Simulation summary

| compound | space group | system | functional | remark | result |
|---|---|---|---|---|---|
| C4 Ge3 Si1 | P4̄3m | (111)-plane biaxial strain: +3%, cell clamped out of plane | MACE-MPA-0 (machine-learned potential) | - | E(ε) − E(0) 28.39 meV atom⁻¹; average of the two in-plane principal stresses (tension taken as positive) 12.12 GPa |
| Al1 As1 Ga1 Sb1 | R3m | (0001) biaxial strain, ε = -1.5% | PET-MAD-S 1.6 (machine-learned potential) | - | E(ε) − E(0) 4.849 meV atom⁻¹; average of the two in-plane principal stresses (tension taken as positive) -2.056 GPa |
| In2 S2 Se1 | Cc | (001) biaxial strain, ε = -1.5% | PET-MAD-S 1.6 (machine-learned potential) | - | E(ε) − E(0) 4.720 meV atom⁻¹; average of the two in-plane principal stresses (tension taken as positive) -2.166 GPa |
| Sb8 Te9 | R3̄m | +2% [112̄0] uniaxial strain, lateral dimensions fixed | PBE+D3(BJ) | - | E(ε) − E(0) 3.061 meV atom⁻¹; uniaxial stress (+ tensile, − compressive) 1.575 GPa |
| CdCo2O3 | C2/m | +2% biaxial strain in the (001) plane, other dimensions held | PET-OMat-S (machine-learned potential) | doubtful | E(ε) − E(0) 8.883 meV atom⁻¹; average of the two in-plane principal stresses (tension taken as positive) 6.171 GPa |
| As1 Ga1 | - | (110) biaxial strain, ε = +2.4% | DFT-LDA | - | E(ε) − E(0) 12.36 meV atom⁻¹; average of the two in-plane principal stresses (tension taken as positive) 3.571 GPa |
| Al1 Ti3 | P6₃/mmc | (0001) biaxial strain, ε = -2.25% | r²SCAN | - | E(ε) − E(0) 14.84 meV atom⁻¹; average of the two in-plane principal stresses (tension taken as positive) -6.255 GPa |
| Mo1 S1 Se1 | P6̄m2 | uniaxial [0001] strain of -0.5% | GFN1-xTB (tight binding) | doubtful: it relaxed to a cell whose proportions differ from the given one's by over 8% | E(ε) − E(0) 0.095 meV atom⁻¹; uniaxial stress (+ tensile, − compressive) -0.374 GPa |